We ran a dielectric-dependent hybrid + SOC on BiScO3/LaScO3 on BiScO3(001) and found that its VBM of BiScO3 relative to LaScO3 is 0.870 eV, its calculated band gap of BiScO3 is 3.49 eV and its calculated band gap of LaScO3 is 6.18 eV. We ran HSE06 + SOC on the ZnO–Mg0.3125Cd0.0625Zn0.625O heterointerface, pseudomorphic on ZnO(0001) (remark: this method failed a lab check: barrier for holes) and found that its VBM of ZnO relative to Mg0.3125Cd0.0625Zn0.625O is 0.138 eV. When the β-Al1.25In0.5Ga0.25O3–β-Ga2O3 heterointerface, pseudomorphic on β-Ga2O3(010) is calculated with a dielectric-dependent hybrid + SOC (remark: this method failed a lab check: barrier for holes), the VBM of β-Al1.25In0.5Ga0.25O3 relative to β-Ga2O3 is -0.121 eV. When the AlxGa1−xN (x = 0.1875)–In0.1875Al0.3125Ga0.5N heterointerface, pseudomorphic on Al0.1875Ga0.8125N(10−10) is calculated with HSE06 + SOC (remark: this method failed a lab check: barrier for holes), the VBM of Al0.1875Ga0.8125N relative to In0.1875Al0.3125Ga0.5N is -0.0170 eV. When the In0.125Al0.5625Ga0.3125N–InxGa1−xN (x = 0.1875) heterointerface, pseudomorphic on GaN(10−10) is calculated with HSE06 + SOC (remark: this method failed a lab check: barrier for holes), the VBM of In0.125Al0.5625Ga0.3125N relative to In0.1875Ga0.8125N is -0.571 eV. We ran a dielectric-dependent hybrid + SOC on Sr0.5Pb0.5Zr0.75Sn0.25O3/Ba0.5Sr0.5HfO3 on SrHf0.75Ti0.25O3(001) and found that its VBM of Sr0.5Pb0.5Zr0.75Sn0.25O3 relative to Ba0.5Sr0.5HfO3 is 1.21 eV, its calculated band gap of Sr0.5Pb0.5Zr0.75Sn0.25O3 is 4.18 eV and its calculated band gap of Ba0.5Sr0.5HfO3 is 6.00 eV. When the GaN–AlxGa1−xN (x = 0.3125) heterointerface, pseudomorphic on GaN(0001) is calculated with HSE06 + SOC (remark: this method failed a lab check: barrier for holes), the VBM of GaN relative to Al0.3125Ga0.6875N is 0.241 eV. We ran a dielectric-dependent hybrid + SOC on the NaNbO3–LaAlO3 heterointerface, pseudomorphic on LaAlO3(001) and found that its VBM of NaNbO3 relative to LaAlO3 is -0.0846 eV, its calculated band gap of NaNbO3 is 3.53 eV and its calculated band gap of LaAlO3 is 5.68 eV.